DFT results

At the HSE level, an interstitial N atom in cubic ordered Mg$_{0.25}$Zn$_{0.75}$Se (P$\bar{4}$3m) (an ordered alloy) (remark: a lower state may be missing; this method missed its lab check) shows a maximum stable charge state, q$_{max}$ of 1 e and a lower limit of the stable charge states of -1 e.
At the harmonic transition-state theory on optB88-vdW//rev-vdW-DF2 level, the reaction SiH$_3$CH$_3$* → CH$_3$* + SiH$_3$* on Si-terminated C54-TiSi$_2$(111) precovered with 5.9 I per nm² (1.36 nm² cell) (remark: the same calculation in rev-vdW-DF2 missed its lab check on clean surfaces' barriers; the surface itself rearranges; the layer has a lower arrangement that the search missed; DFT didn't follow the whole path) shows a common logarithm of the rate constant of the back reaction in s⁻¹ per site, at 300 °C and unit coverages of -1.0.
According to rev-vdW-DF2, the band of the rock of NH2 bonded to Hf and Si (mixed with the twist of NH2 bonded to Hf and Si; one mode per cell) at the reacting site after the step N-H* + Hf(NEtMe)4 → N-Hf(NEtMe)3* + HNEtMe on 2×1-reconstructed (100) face of silicon with each row consisting of identically oriented NH$_2$–Si–Si–H dimers (1.2 nm² cell) (remark: the product may have lower forms) has a harmonic vibrational wavenumber ν̃ of 487 cm⁻¹.
According to HSE, C_Si near the 4H-SiC(11$\bar{2}$0)/SiO$_2$ interface (0.6 Å into the amorphous SiO2 from interface 2, at a site bonded to 1 C + 3 O) (remark: one site in one model) has a M$_{tot}$ (spin) for charge state +2 of 0.00 μ_B, a length of the shortest bond formed by the C atom, with O, charge state +2 of 1.284 Å and a q$_{IAO}$(C), charge state +2 of 0.63 e.
According to rev-vdW-DF2, the band of the O-H stretch of weakly hydrogen-bonded OH bonded to two Zn (one mode per cell) at the reacting site after the step O-AlCl2* + H2O → O-AlCl(OH)* + HCl (earlier: AlCl3 monomer binds at O-H and loses Cl as HCl) on InGaZnO$_4$ (amorphous, surface OH: 6.9 nm⁻²) (1.2 nm² cell) (remark: such values missed their lab check in r2SCAN+rVV10; one small patch, and a learned potential made the glass; the product may have lower forms) has a harmonic vibrational wavenumber ν̃ of 3568 cm⁻¹.
At the r²SCAN level, C on the Si site complexed with Cl substituting for C in 4H-CSi (on the hexagonal site of C and the quasi-cubic site of Si, net spin 0 μB at charge +3 and 1 μB at charge +2, in a metastable form at charge +2) (remark: such values missed their lab check) shows a free-to-bound emission linewidth at 0 K (electron capture in charge state +3) of 0.39 eV.
At the r²SCAN level, heavily Br-doped In$_2$O$_3$ (Ia-3) with 2.08% substitution on the O sublattice (9.5×10²⁰ cm⁻³) (periodic array of neutral dopants, at the undoped r2SCAN lattice, no spin-orbit coupling) (remark: not checked against measurements) shows a VBM shift upon doping, with host-core alignment of -0.030 eV, a Bloch character retained by the valence band edge of 96 %, a Br-projected weight of the valence-band edge of 1.4 %, an energy shift of the bottom of the conduction band on doping, with the cores of the host atoms lined up of -0.014 eV, an unfolded spectral weight of the conduction band minimum of 98 % and a fraction of the conduction band edge state on bromine of 0.9 %.
At the HISS level, O_i in a-In-Ga-Zn-O (In:Ga:Zn = 4:1:1) (at a site where it rests at charge 0 as a peroxide ion, with O bonded to Zn at 2.08 Å, In at 2.16 Å, and O bonded to In at 2.18 Å, In at 2.31 Å, Zn at 2.36 Å) (remark: a learned potential made the glass; not checked against measurements, and a related check on crystals missed; a single hole may be bound too weakly; one site in one model) shows a defect correlation energy U_eff of -1.14 eV.
According to HSE06//r2SCAN+rVV10, the removal of one surface atom as NH3(g) on GaN(10$\bar{1}$0) (one OH per top Ga, one H per top N) after HCl adsorption of 1.0 nm⁻² (0.99 nm² cell) (remark: not checked against measurements; a rebuilt layer, which a real surface needn't reach; an upper bound) has an E$_{removal}$ (easiest site found, any ligands from the surface) of 0.33 eV.
At the PBEsol on HSE06 geometries level, Tc substituting for Al in sapphire (Al$_2$O$_3$) (charge 0, spin 1, about C1 symmetry, nucleus: Al with 6 O at 1.83 to 1.98 Å, 3.27 Å from the atom with the most spin) shows a ²⁷Al quadrupolar coupling constant of 2.26 MHz and a Voronoi spin population of the atom of 0.005 electrons.
According to r2SCAN+rVV10, the reaction Si-O + NH3 → Si-NH2 + H-O of one molecule with one Si-O bond in SiO$_2$ in a low-density amorphous state (at one 1.63 Å bond picked for a low transition state, with the attacked Si bonded to 4 O, and the leaving O to 2 Si at an angle of 125° to the bond) (remark: this method missed its lab check on reaction energies; the glass is a bond-switching model) has a reaction energy relative to the gas-phase molecule and the pristine glass (negative = exothermic) of 0.20 eV.
According to PBEsol ΔSCF on r2SCAN+rVV10 geometries, a surface Al atom (bonded to 7 Al, and to Cl of the adsorbate; 0.3 Å above the adsorbate-free surface's top heavy atom) beside intact adsorbed WCl5 on pristine Al(111) (coverage 0.91 per nm²) (remark: its lab check passed, but had no case like this; may be in another magnetic state) has an Al 2p3/2 binding energy (referenced to the Fermi level, calibrated to one measured line) of 72.99 eV and an Al 2p3/2 binding energy shift relative to the substrate peak of 0.35 eV.
According to rev-vdW-DF2, the band of the symmetric Si-C stretch of CH3 bonded to Si (mixed with the symmetric Si-O stretch of O bonded to two Si; the lower in wavenumber of 2 such; one mode per cell) at the reacting site after the step O-H* + SiMe3(NMe2) → O-SiMe3* + HNMe2 on Si0.5Ge0.5(100), with OH on each dimer's Si and H on its Ge, on alternate sides of the row (1.2 nm² cell) (remark: not checked against measurements; one random arrangement of the alloy; the product may have lower forms) has an IR intensity per cell from the dynamic dipole normal to the surface of 0.3 km/mol.
At the r2SCAN + one-dimensional multiphonon theory with HSE06 coupling level, Ir substituting for Sn in rutile O$_2$Sn (net spin 1 μB at charge +2 and 2 μB at charge +1) (remark: one charge would lose its carrier to a band; depends on where the coupling is taken; such values missed their lab check badly, and real capture can be far faster) shows a σ$_p$ (direct multiphonon, 300 K, q = +1) of 1.3e-24 cm².
At the GGA-PBEsol level, C substituting for N complexed with a N vacancy in orthorhombic N$_2$OSi$_2$ (Cmc2$_1$) (in the lowest form on its migration path) (remark: a rival form or path lies close; not checked against measurements) shows a relaxation volume of the defect with charge 0 of 1.6 Å³.
According to r2SCAN on r2SCAN+rVV10 geometries, the reaction Si-N + H2 → Si-H + H-N of one molecule with one Si-N bond in amorphous hydrogenated silicon carbonitride (a-SiCN:H) containing 21 at.% hydrogen (Si$_{46}$N$_{32}$C$_{26}$H$_{28}$ model) (at the bond with the lowest transition state found) (remark: barely checked against measurements; the glass is a bond-switching model; this glass's gap and easiest reactions may be those of defects; probably about 0.2 eV too low, to judge by coupled cluster on molecules) has an activation barrier ΔE‡ referenced to the molecule's most stable precursor state at the bond of 0.74 eV.
According to RPBE//rev-vdW-DF2, the dissociation step *OCHCC(O)O → *CC(O)O + *HCO on the (100) facet of Ir has an activation energy (E$_a$) relative to the adsorbed reactant state of 0.99 eV.
At the HSE06 on r2SCAN geometries level, an O atom (bonded to 1 In, 1 Ga and 1 Zn; 4.00 Å from the defect) at interstitial H (charge -1; as H on metal; nearest metals Ga at 1.6 Å, Ga at 1.8 Å, Ga at 2.8 Å, In at 3.0 Å and Ga at 3.2 Å) in amorphous In-Ga-Zn oxide (In:Ga:Zn = 1:2:1) (remark: such values missed their lab check; a learned potential made the glass; usually not the lowest form at this charge) shows an electric quadrupole coupling constant C_Q of the O-17 nucleus of 5.57 MHz.
According to r2SCAN+rVV10, a single W adatom on Ta(110) with Bi in a quarter of its top layer (remark: this method missed its lab check on metal adatoms; a lower site may have been missed; the added element's arrangement is assumed; one such structure, met by chance) has an adsorption energy from the free atom, once it has entered or rearranged the surface of -8.869 eV.
At the HSE06 ΔSCF on r2SCAN geometries level, a Ga atom (neighbours O at 1.84, 1.92 and 2.02 Å; H at 1.58 Å; nearest metal Ga at 2.89 Å; 1.58 Å from the defect) at an O vacancy holding one H (charge -1; as H on metal; the missing O was bonded to 3 Ga; nearest metals Ga at 2.0 Å, Ga at 2.2 Å, Ga at 2.2 Å, Ga at 3.4 Å and In at 3.5 Å) in amorphous ternary oxide containing indium and gallium in a mole ratio of 1 to 5 (remark: not checked against measurements; a learned potential made the glass; it may ionize in a larger cell; metals trap two of the electrons, and in HSE06 such forms are almost never as stable as charge +1; without the cell's charged background, about 0.2 eV higher per unit of positive charge) shows a gallium 2p core-level binding energy minus its mean value in the film without defects of -0.06 eV.
At the HSE level, monoclinic HfO$_2$:S (P21/c, S on 1.56% of anion sites) (stress-free, Hf32O63S cell) (remark: not checked against measurements) shows a one third of the trace of the optical dielectric tensor of 4.37.
At the LDA on r2SCAN+rVV10 geometries level, an orthorhombic (Pca2_1) Hf$_{0.5}$Zr$_{0.5}$O$_2$(001) ferroelectric capacitor with Mo(110) electrodes at zero bias (8 cation planes thick, ordered alloy, bcc Mo strained to fit the film, abrupt single-domain model, polarization counted from cubic fluorite, with Zr in place of all the outermost cations at its top interface, polarized away from the top interface) (remark: not checked against measurements) shows an out-of-plane E-field in the film (negative if depolarizing) of -1.6 MV/cm.
According to DD-r2SCAN, C on O's site next to interstitial H in HfZrO4 (Pc) (on the O site with 1 Hf + 2 Zr neighbours at a mean 2.11 Å, net spin 0 μB at charge +3 and 1 μB at charge +2, in a metastable form at charge +2) (remark: it has rearranged away from the named sites; one charge is never the lowest (negative U); such values missed their lab check) has a ΔE$_{rel}$ at q = +3, initial geometry q = +2 of 2.70 eV, a S (q = +3, from the q = +2 geometry) of 39, an accepting-mode phonon energy ħΩ for charge state +3, along the +3/+2 configuration coordinate of 69 meV, a ΔE$_{rel}$ at q = +2, initial geometry q = +3 of 2.47 eV, a S (q = +2, from the q = +3 geometry) of 54 and an accepting-mode phonon energy ħΩ for charge state +2, along the +3/+2 configuration coordinate of 43 meV.
At the r²SCAN level, a Ga atom (bonded to 4 O; 3.84 Å from the defect) at an O vacancy with one H 3.6 Å away (charge -1; as H on metal; the missing O was bonded to 2 In and 2 Zn; the metals nearest to the vacant site are In at 1.8 Å, In at 2.1 Å, Zn at 2.3 Å, Zn at 2.4 Å and In at 3.5 Å) in amorphous In-Ga-Zn-O (In:Ga:Zn = 1:1:4) (remark: such values missed their lab check; a learned potential made the glass; it may ionize in a larger cell; metals trap two of the electrons, and in HSE06 such forms are almost never as stable as charge +1) shows a ⁷¹Ga quadrupole coupling constant (C_Q) of 18.1 MHz and an EFG tensor asymmetry of 0.51.